DFT results

* beta-Si₃N₄ (space group P6₃/m, #176), C-for-N substitution (site 1 of 2), 1 in every 16 substituted: PBEsol substitutional energy 3.8 eV
* γ-Ge₃N₄ (space group Fd3̄m, #227), C-for-N substitution, 1 in every 16 substituted: BLYP (remark: doubtful: it includes the strain energy of another functional's geometry) substitutional energy 2.5 eV
* InBNSb (space group R3m), O substituting for N, 1 in 7: MACE-MPA-0 (machine-learned potential) substitutional energy -2.5 eV
* ZrBeSi (space group P6₃/mmc, #194), Al-for-Si substitution, 1 in every 8 substituted: PBEsol substitutional energy 1.4 eV
* Mg₂ZnO₃ (space group P2/m, #10), Al-for-Zn substitution, 1 in every 8 substituted: r2SCAN+rVV10 (remark: doubtful: it includes the strain energy of another functional's geometry) substitutional energy -1.1 eV
* Zr₂InC MAX phase, Cl-for-C substitution, 1 in every 8 substituted: PBE (remark: doubtful: it includes the strain energy of another functional's geometry) substitutional energy 1.3 eV
* Ag₃Zn₃CdSn (space group Pmm2, #25), Sb-for-Sn substitution, 1 in every 4 substituted: LDA (remark: doubtful: it includes the strain energy of another functional's geometry) substitutional energy 0.3 eV
* LiPt₇ (space group Fm3̄m, #225), Ni-for-Pt substitution (next to 2 Li and 10 Pt), 1 in every 28 substituted: PET-OMat-S (machine-learned potential) substitutional energy 0.1 eV
* ZnCdTe₂ (space group P4̄m2, #115), Hg-for-Zn substitution, 1 in every 8 substituted: PBEsol (remark: doubtful: it includes the strain energy of another functional's geometry) substitutional energy 0.2 eV
* AlB₂N₃ (space group Imm2, #44), O-for-N substitution (4-fold site), 1 in every 15 substituted: SevenNet-0 (machine-learned potential) substitutional energy -2.2 eV
* Zr₅Al₂C₃ (space group R3̄m, #166), N-for-C substitution (site 1 of 2), 1 in every 9 substituted: PET-MAD-S 1.6 (machine-learned potential) substitutional energy -2.0 eV
* YScPt2Bi2 (space group P-4m2), Se substituting for Bi (site 2 of 2), 1 in 8: PET-MAD-S 1.6+D3(BJ) (machine-learned potential) substitutional energy 0.0 eV
* Al₄Sb₂AsP (space group P4̄2m, #111), Mg-for-Al substitution, 1 in every 16 substituted: PET-OMAD-S+D3(BJ) (machine-learned potential) substitutional energy 0.2 eV
* SnPtS2Se2 (space group P3m1), P substituting for Se (site 1 of 2), 1 in 8: RPBE (remark: doubtful: it includes the strain energy of another functional's geometry) substitutional energy 1.4 eV
* TlSe-type InTe, Al-for-In substitution (4-fold site), 1 in every 16 substituted: PBE (remark: doubtful) substitutional energy -0.3 eV
* MoWS₃Se (space group P3m1, #156), As-for-Se substitution (next to 3 Mo), 1 in every 6 substituted: PET-OMat-S+D3(BJ) (machine-learned potential) substitutional energy 1.1 eV
* La4BiSb (space group I4mm), Si substituting for Sb, 1 in 5: r2SCAN substitutional energy 1.6 eV
* GaAlAsSb (space group Pmm2, #25), Sn-for-Ga substitution, 1 in every 8 substituted: r2SCAN substitutional energy 1.2 eV
* PtNiCu₆ (space group P4/mmm, #123), Au-for-Pt substitution, 1 in every 4 substituted: PET-OMat-S (machine-learned potential) substitutional energy 0.3 eV
* TiWCS (space group P6̄m2, #187), Mo-for-W substitution, 1 in every 8 substituted: PBEsol substitutional energy -0.5 eV
* InGa₃Se₄ (space group P3m1, #156), Te-for-Se substitution (site 4 of 4), 1 in every 16 substituted: LDA (remark: doubtful: it includes the strain energy of another functional's geometry) substitutional energy 0.5 eV
* GaAl (space group Pm), Cd substituting for Al (next to 8 Al and 4 Ga), 1 in 16: MACE-MPA-0 (machine-learned potential) (remark: doubtful: it relaxed to a cell whose proportions differ from the given one's by over 8%) substitutional energy 0.3 eV
* Ca3Ga8 (space group C2/m), Pb substituting for Ga (site 2 of 4), 1 in 24: PET-OMat-S (machine-learned potential) substitutional energy 0.7 eV
* TiCo₄Al (space group F4̄3m, #216), In-for-Al substitution, 1 in every 4 substituted: PET-OMat-S (machine-learned potential) substitutional energy 0.9 eV